First-principles data

compound & space group & system & observed & method & formation energy [eV per atom] \\
\hline
C9 Na1 Nb12 S6 & P-31m & - & - & r2SCAN & -0.91 \\
Ba2 Cu21 Mg14 Pt8 & P-3m1 & - & - & r2SCAN & -0.38 \\
Ba1 O3 Ru1 & P63/mmc & - & - & r2SCAN & -2.02 \\
Al3 Bi3 S13 W2 & P312 & - & - & HSE06+D3 & -0.73 \\
Ag1 Al3 Ga2 Ti2 & Pmmm & - & - & r2SCAN & -0.36 \\
As1 B1 Ge1 O8 Ti1 & P31 & - & - & HSE06 & -2.04 \\
Bi16NiTi15O56 & C2 & - & - & r2SCAN & -2.33 \\
GeO2 & Fddd & - & GeO2 (phase not stated): formation enthalpy -580 kJ/mol (298 K) & HSE06 & -1.66 \\
Ca1 Pd1 Rh1 Si1 & Cmcm & - & - & r2SCAN & -0.97 \\
Co1 O3 V1 & P-1 & - & - & r2SCAN+U & -2.00 \\
Ba1 Ge1 Ru2 Sc3 & I4/mmm & - & - & r2SCAN & -0.69 \\
MgCdSi2P4 & I-4 & - & - & r2SCANh & -0.42 \\
Ga1 Ge2 Ir2 Ni1 Zn1 & P4/nmm & - & - & r2SCAN & -0.22 \\
ZrCuSiAs-type LaZnAsO & - & - & - & r2SCAN & -2.09 \\
chalcopyrite CuGaS2 & I-42d & - & - & r2SCAN+rVV10 & -0.71 \\
O1 Y2 & P-3m1 & nonmagnetic calculation & - & r2SCAN & -2.06 \\
Cs1 Se3 Ta1 & Cmc21 & - & - & r2SCAN & -1.18 \\
Bi1 Cu1 S1 & Pnma & - & - & revTPSS & -0.05 \\
Ge2 Ni2 S1 Se3 & Fmm2 & - & - & r2SCAN & -0.14 \\
As8 Ca19 Hg1 Pb3 Se16 Sn6 & R-3m & - & - & r2SCAN+rVV10 & -1.57 \\
marcasite FeTe2 & - & - & formation enthalpy -17.3 kcal/mol (ε, 298 K) & r2SCAN & -0.07 \\
O2 S1 Se1 Zr2 & P4/nmm & - & - & r2SCAN+rVV10 & -2.75 \\
Ruddlesden–Popper Sr3Ti2O7 & I4/mmm & - & - & r2SCAN & -3.41 \\
Ge7 Ir3 & Im-3m & - & - & r2SCAN & -0.23 \\
columbite-type ZnV2O6 & - & - & - & r2SCAN & -2.32 \\
Cu4 Hf3 Sn4 & P-43m & - & - & r2SCAN & -0.23 \\
Cu2 Ge1 Te4 Zn1 & I-42m & - & - & r2SCAN+rVV10 & -0.20 \\
Cd2 F9 H6 N3 Zn4 & Pmn21 & - & - & HSE06 & -1.52 \\
As1 Hg1 I1 O3 & R-3 & - & - & r2SCAN+rVV10 & -0.93 \\
Al2 Hf3 Li1 & Fd-3m & - & - & r2SCAN & -0.21 \\
O47 S1 Sb16 W8 & P1 & - & - & r2SCANh & -1.76 \\
Au2 In1 Sc1 & Cmcm & - & - & r2SCAN & -0.67 \\